DFT results

PET-OMat-S+D3(BJ) (machine-learned potential) gives SiC (space group Cmmm) (biaxial ε<sub>∥</sub> = -0.8%, (001) plane) a strain energy of 1.555 meV/atom and an average of the two in-plane principal stresses (tension taken as positive) of -2.226 GPa.